First-principles data

GaAl4PAs4 (R3m), -1% biaxial strain in the (0001) plane
functional: r2SCAN
calculated smallest direct gap: 2.000 eV